Calculated properties

monocation [Ce(CO3)(H2O)7]⁺ in water solution, capped square antiprismatic, doublet, ligand bound by 2 O; ligand, in any protonation state: carbonate
functional: B3LYP-D4/C-PCM with 12 explicit outer waters
average distance between Ce and the ligand's coordinating O: 2.529 Å
⟨r(Ce–OH2)⟩: 2.648 Å
number of hydrogen bonds donated to outer-sphere water molecules: 13
H-bond count with outer waters (solute as acceptor): 9